Calculated properties

At the r²SCAN level, an W atom dissolved interstitially in amorphous Ta$_{3}$N$_{5}$ (in the +2 charge state, mean over the most stable site of each cell) (remark: this method missed its lab check; a learned potential made the glass; charge or spin leaves the guest in some cells) shows a shortest interatomic distance from W of 1.89 Å.